Q: What does transition-state theory on r²SCAN+rVV10 give for the reaction Ru(CO)3(dmbd·H)* + H2 → RuH(CO)3* + dmbd·H2 on methylated amorphous SiO2 (a model of SiOCH), with 2.8 Si-CH3 and 1.4 OH per nm², carrying the product of O-H* + Ru(dmbd)(CO)3 → O-Ru(CO)3(dmbd·H)* (1.45 nm² cell, gas at 10 Pa) (remark: not checked against measurements; a higher saddle may lie on the way; one patch of a glass that a learned potential made; the slab may have a lower form)?
A: The kB T² d ln k/dT for the reaction from the adsorbed state at 250 °C is 1.02 eV, the log10 of the pre-exponential factor for the reaction from the adsorbed state in s⁻¹ at 250 °C is 11.5, the log10 of the rate constant from the adsorbed state in s⁻¹ at 250 °C is 1.6, the log10(k_rev/s⁻¹) at 250 °C is 4.7 and the log10 of the reaction probability per impingement at T = 250 °C is -11.2.

Q: What does transition-state theory on HSE06-D3(BJ)//r²SCAN+rVV10 give for the reaction N-H* + Mo(NtBu)2(NMe2)2 → N-Mo(NtBu)2(NMe2)* + HNMe2 (Mo(NtBu)2(NMe2)2 = bis(tert-butylimido)bis(dimethylamido)molybdenum) on amorphous Si3N4 with surface densities of 4.3 NH2 and 4.3 NH per nm² (2.33 nm² surface unit cell, gas-phase pressure of 10 Pa) (remark: r2SCAN+rVV10 missed its lab check on sticking probabilities; its edge-sharing tetrahedra may be unusually reactive; one patch of a glass that a learned potential made; the slab has a lower form)?
A: The kB T² d ln k/dT for the reaction from the adsorbed state at 250 °C is 0.66 eV, the log10 of the rate constant from the adsorbed state in s⁻¹ at 250 °C is 3.6, the log10(k_rev/s⁻¹) at 250 °C is 11.2 and the log10 of the reaction probability per impingement at T = 250 °C is -4.7.

Task: estimate the transition-state theory on r²SCAN+rVV10 result for the reaction HfCp2Cl2 → C10H9Cl2Hf* + H* (by C-H scission; HfCp2Cl2 = dichlorobis(cyclopentadienyl)hafnium) on bare Cu(111) (0.88 nm² cell, gas at 10 Pa) (remark: this method missed its lab check on sticking probabilities).
Answer: kB T² d ln k/dT for the reaction from the adsorbed state at 250 °C 0.93 eV, log10 of the pre-exponential factor for the reaction from the adsorbed state in s⁻¹ at 250 °C 12.1, log10 of the rate constant from the adsorbed state in s⁻¹ at 250 °C 3.1, log10(k_rev/s⁻¹) at 250 °C 4.1 and log10 of the reaction probability per impingement at T = 250 °C -5.4

Task: estimate the transition-state theory on rev-vdW-DF2//r²SCAN+rVV10 result for the reaction O-H* + MoCl5 → O-MoCl4* + HCl at a full inhibitor layer of hexafluoroacetylacetone (enol) (bound by Hhfac + OH* → C5HO2F6* + H2O; 2.7 per nm²), less one molecule per cell, on amorphous Al2O3 with 7.2 OH per 100 Å² of surface (1.11 nm² surface unit cell, gas-phase pressure of 10 Pa) (remark: not checked against measurements; one patch of a glass that a learned potential made; the slab has a lower form; with estimated vibrations).
Answer: kB T² d ln k/dT for the reaction from the adsorbed state at 400 °C 0.62 eV, log10 of the rate constant from the adsorbed state in s⁻¹ at 400 °C 8.5 and log10 of the reaction probability per impingement at T = 400 °C -6.8

Q: What does transition-state theory on rev-vdW-DF2//r²SCAN+rVV10 give for the reaction O-H* + SiMe3(NMe2) → O-SiMe3* + HNMe2 (SiMe3(NMe2) = (dimethylamino)trimethylsilane) on hydroxylated monoclinic HfO2(-111) surface with 2.3 terminal and 2.3 bridging OH groups per nm² (1.31 nm² surface unit cell, gas-phase pressure of 10 Pa) (remark: this method missed its lab check on sticking probabilities; the adsorbed and transition states count from slightly different forms of the surface; the reference surface relaxed to a lower form)?
A: The kB T² d ln k/dT for the reaction from the adsorbed state at 250 °C is 0.80 eV and the log10 of the rate constant from the adsorbed state in s⁻¹ at 250 °C is 4.9.

Q: What does transition-state theory on rev-vdW-DF2//r²SCAN+rVV10 give for the reaction Hf(NEtMe)4 → C12H31HfN4* + H* (by C-H scission; Hf(NEtMe)4 = tetrakis(ethylmethylamido)hafnium) at a full inhibitor layer of 3-hexyne (bound by hexyne → C6H9* + ½ H2; 3.2 per nm²) on bare Ru(0001) (1.57 nm² cell, gas at 10 Pa) (remark: not checked against measurements; with estimated vibrations)?
A: The kB T² d ln k/dT for the reaction from the adsorbed state at 250 °C is 1.94 eV, the log10 of the rate constant from the adsorbed state in s⁻¹ at 250 °C is -9.0, the log10(k_rev/s⁻¹) at 250 °C is 7.0 and the log10 of the reaction probability per impingement at T = 250 °C is -23.8.

Q: What does transition-state theory on r²SCAN+rVV10 give for the reaction C11H19O2* + H2O → Hthd + OH* at a full inhibitor layer of 2,2,6,6-tetramethyl-3,5-heptanedione (enol) (bound by Hthd → C11H19O2* + ½ H2; 1.3 per nm²) on bare (110) face of tungsten (1.48 nm² surface unit cell, gas-phase pressure of 10 Pa) (remark: this method missed its lab check on layers' densities and losses; a higher saddle may lie on the way)?
A: The kB T² d ln k/dT for the reaction from the adsorbed state at 250 °C is 0.53 eV, the log10 of the pre-exponential factor for the reaction from the adsorbed state in s⁻¹ at 250 °C is 11.4, the log10 of the rate constant from the adsorbed state in s⁻¹ at 250 °C is 6.3, the log10(k_rev/s⁻¹) at 250 °C is 12.6 and the log10 of the reaction probability per impingement at T = 250 °C is -23.3.

Task: estimate the transition-state theory on optB88-vdW//r²SCAN+rVV10 result for the reaction MoF6 → MoF6* (between the inhibitors) at a full inhibitor layer of butanal (bound by butanal → C4H7O* + ½ H2; 5.6 per nm²) on pristine TiN(100) (1.78 nm² surface unit cell, gas-phase pressure of 10 Pa) (remark: not checked against measurements; from a constrained structure, not a true saddle; the adsorbed precursor is ionized, so this holds only at about one per cell; the top may be a constrained point on the way into the layer; with estimated vibrations).
Answer: kB T² d ln k/dT for the reaction from the adsorbed state at 400 °C 0.76 eV and log10 of the rate constant from the adsorbed state in s⁻¹ at 400 °C 6.5